Relaxed structures from a DFT study of B on C's site next to O on C's site in C (Fd-3m)

They can include metastable forms, forms that only their symmetry keeps from distorting, and reference structures, such as a clean host or a free molecule. Many lattices were held, and may come from another functional. Learned potentials proposed many of the starting structures, and made any amorphous part.

A supercell with the defect (1 B, 214 C and 1 O atoms, net moment 1 μB), relaxed in HSE06:
216
Lattice="0 0 10.6793 0 -10.6793 0 10.6793 0 0" pbc="T T T"
C 0.443 -10.236 0.444
C 4.006 -10.229 0.446
C 7.564 -10.237 0.444
C 2.222 -8.454 0.442
C 5.785 -8.454 0.445
C 9.329 -8.47 0.441
C 0.421 -6.706 0.427
C 4.011 -6.68 0.41
C 7.563 -6.675 0.444
C 5.788 -4.892 0.449
C 9.347 -4.898 0.443
C 0.457 -3.114 0.441
C 7.569 -3.114 0.446
C 2.229 -1.325 0.449
C 5.794 -1.326 0.448
C 9.348 -1.337 0.444
C 4.035 -3.082 0.459
O 2.346 -4.684 0.566
C 10.228 -9.351 1.334
C 3.114 -9.34 1.333
C 6.676 -9.343 1.333
C 1.323 -7.573 1.332
C 4.892 -7.56 1.327
C 8.453 -7.566 1.332
C 6.676 -5.783 1.335
C 10.241 -5.788 1.32
C 8.459 -4.006 1.334
C 3.125 -2.203 1.345
C 6.685 -2.218 1.338
C 10.239 -2.225 1.338
C 1.336 -0.441 1.336
C 4.899 -0.437 1.337
C 8.457 -0.446 1.335
B 3.156 -5.778 1.375
C 4.916 -3.989 1.351
C 1.352 -3.939 1.374
C 2.226 -10.229 2.226
C 5.787 -10.228 2.226
C 9.343 -10.236 2.225
C 0.437 -8.46 2.22
C 7.564 -8.453 2.224
C 4.002 -8.447 2.222
C 2.19 -6.68 2.232
C 5.783 -6.669 2.225
C 9.348 -6.674 2.221
C 0.468 -4.902 2.211
C 7.568 -4.893 2.225
C 5.8 -3.102 2.229
C 9.349 -3.115 2.224
C 0.448 -1.33 2.229
C 4.012 -1.322 2.233
C 7.57 -1.331 2.226
C 4.047 -4.858 2.267
C 2.239 -3.082 2.255
C 1.333 -9.343 3.113
C 4.894 -9.338 3.113
C 8.454 -9.344 3.113
C 3.107 -7.56 3.112
C 6.673 -7.562 3.112
C 10.233 -7.565 3.112
C 1.332 -5.79 3.121
C 4.911 -5.771 3.13
C 8.458 -5.784 3.111
C 3.132 -3.989 3.136
C 6.682 -4.001 3.119
C 10.245 -4.001 3.107
C 1.338 -2.209 3.13
C 4.901 -2.217 3.121
C 8.459 -2.224 3.116
C 3.117 -0.437 3.119
C 6.677 -0.442 3.116
C 10.234 -0.444 3.115
C 0.445 -10.234 4.004
C 4.006 -10.228 4.007
C 7.565 -10.232 4.005
C 2.225 -8.454 4.005
C 5.784 -8.45 4.004
C 9.343 -8.455 4.002
C 0.438 -6.672 4.008
C 4.005 -6.669 4.003
C 7.565 -6.673 4.003
C 2.229 -4.892 4.008
C 5.796 -4.893 4.016
C 9.35 -4.895 4
C 0.45 -3.112 4.007
C 4.009 -3.102 4.02
C 7.57 -3.113 4.007
C 2.228 -1.326 4.014
C 5.788 -1.33 4.008
C 9.347 -1.334 4.006
C 3.114 -9.344 4.895
C 6.674 -9.343 4.893
C 10.233 -9.346 4.891
C 1.333 -7.564 4.892
C 4.893 -7.562 4.893
C 8.452 -7.565 4.891
C 3.116 -5.783 4.895
C 6.679 -5.782 4.898
C 10.232 -5.786 4.895
C 1.337 -4.005 4.897
C 4.899 -4.001 4.902
C 8.458 -4.004 4.893
C 3.119 -2.218 4.904
C 6.677 -2.224 4.897
C 10.236 -2.226 4.896
C 1.335 -0.444 4.897
C 4.896 -0.442 4.897
C 8.455 -0.445 4.894
C 2.224 -10.237 5.784
C 5.785 -10.232 5.785
C 9.344 -10.236 5.783
C 0.443 -8.458 5.779
C 4.004 -8.453 5.784
C 7.562 -8.454 5.783
C 2.224 -6.675 5.783
C 5.783 -6.673 5.785
C 9.339 -6.676 5.78
C 0.444 -4.895 5.784
C 4.005 -4.893 5.788
C 7.564 -4.895 5.784
C 2.226 -3.114 5.789
C 5.787 -3.113 5.79
C 9.346 -3.115 5.785
C 0.446 -1.337 5.786
C 4.006 -1.331 5.79
C 7.566 -1.334 5.786
C 1.333 -9.353 6.666
C 4.894 -9.344 6.673
C 8.452 -9.347 6.672
C 3.112 -7.566 6.672
C 6.671 -7.565 6.672
C 10.229 -7.57 6.666
C 1.332 -5.788 6.671
C 4.892 -5.784 6.677
C 8.448 -5.787 6.667
C 3.114 -4.006 6.678
C 6.674 -4.004 6.678
C 10.233 -4.008 6.674
C 1.335 -2.229 6.678
C 4.896 -2.224 6.679
C 8.455 -2.227 6.675
C 3.116 -0.446 6.676
C 6.675 -0.445 6.674
C 10.233 -0.449 6.673
C 2.221 -8.47 7.549
C 0.443 -10.24 7.561
C 4.004 -10.236 7.563
C 7.563 -10.236 7.564
C 5.782 -8.455 7.563
C 9.34 -8.459 7.56
C 0.437 -6.684 7.551
C 4 -6.674 7.568
C 7.56 -6.676 7.559
C 2.222 -4.898 7.567
C 5.78 -4.895 7.57
C 9.332 -4.899 7.552
C 0.446 -3.12 7.569
C 4.004 -3.115 7.569
C 7.565 -3.115 7.566
C 2.224 -1.337 7.568
C 5.786 -1.334 7.567
C 9.344 -1.338 7.565
C 3.114 -9.351 8.447
C 10.229 -9.354 8.449
C 1.328 -7.595 8.425
C 8.446 -7.57 8.449
C 10.208 -5.793 8.428
C 6.671 -9.346 8.453
C 4.892 -7.566 8.453
C 3.1 -5.788 8.461
C 6.675 -5.786 8.451
C 1.335 -4.019 8.461
C 4.887 -4.001 8.465
C 8.454 -4.008 8.453
C 3.118 -2.225 8.459
C 6.676 -2.226 8.455
C 10.236 -2.229 8.455
C 1.334 -0.448 8.454
C 4.896 -0.444 8.454
C 8.453 -0.449 8.453
C 2.224 -10.236 9.343
C 5.784 -10.234 9.344
C 9.341 -10.24 9.342
C 0.436 -8.47 9.336
C 3.999 -8.46 9.337
C 7.559 -8.458 9.342
C 2.207 -6.706 9.321
C 5.788 -6.672 9.338
C 9.331 -6.684 9.336
C 0.425 -4.92 9.325
C 7.564 -4.895 9.344
C 5.787 -3.112 9.349
C 9.349 -3.12 9.345
C 0.445 -1.335 9.344
C 4.008 -1.33 9.347
C 7.566 -1.337 9.345
C 3.991 -4.902 9.367
C 2.221 -3.114 9.356
C 1.171 -5.963 10.07
C 8.446 -9.353 10.232
C 1.333 -9.348 10.232
C 4.894 -9.343 10.232
C 3.112 -7.572 10.222
C 6.673 -7.564 10.232
C 10.205 -7.595 10.227
C 4.901 -5.79 10.231
C 8.452 -5.788 10.231
C 6.677 -4.005 10.236
C 10.241 -4.019 10.234
C 1.338 -2.218 10.237
C 4.91 -2.208 10.238
C 8.459 -2.229 10.234
C 3.117 -0.44 10.235
C 6.677 -0.444 10.235
C 10.234 -0.448 10.233
C 3.154 -3.939 10.251
